{"compound": "bilayer MoSSe along the AbA BcB → AbA CaC sliding path (bottom layer Se-Mo-S, top layer S-Mo-Se, read upward)", "system": "under a vertical pressure of 1 GPa, sites lettered from the bottom, anions in capitals", "method": "r2SCAN+rVV10", "remark": "not checked against measurements", "lattice constant set equal to that of the freestanding monolayer [Å]": 3.236, "absolute vacuum-level offset across a lone MoSSe layer on this lattice [V]": 0.741, "change in the vacuum-to-vacuum electric potential difference, top minus bottom [mV]": 163.4, "magnitude of ΔP_2D/2 on switching (out-of-plane dipole per unit area) [pC/m]": 0.723, "potential energy barrier for sliding one layer over the other [meV per unit cell]": 21.82, "area-normalised energy barrier to interlayer sliding [meV/Å^2]": 2.406}
{"compound": "stack of 5 MoSe2 monolayers in AbA CaC AbA BcB CaC order", "system": "sites lettered from the bottom, anions in capitals", "method": "optB86b-vdW", "remark": "not checked against measurements", "lattice constant set equal to that of the freestanding monolayer [Å]": 3.291, "ΔV (top vacuum − bottom vacuum) [mV]": -104.9, "2D electric polarization along the upward surface normal [pC/m]": -0.929}
{"compound": "HfSe2-supported SnSSe layer (Se-Sn-S bottom to top) under the AbC AcB → AbC BaC sliding transition", "system": "sites lettered from the bottom, anions in capitals, strained to a common lattice", "method": "optB86b-vdW", "remark": "not checked against measurements", "in-plane lattice parameter a [Å]": 3.739, "change in the vacuum-to-vacuum electric potential difference, top minus bottom [mV]": -111.3, "magnitude of ΔP_2D/2 on switching (out-of-plane dipole per unit area) [pC/m]": 0.493}